IGZO (ZnInGaO₄) (R3m, no. 160), boron-on-gallium substitution by hybrid DFT (HSE06) → full width at half maximum of the emission band at 300 K for electron capture at charge +1 0.63 eV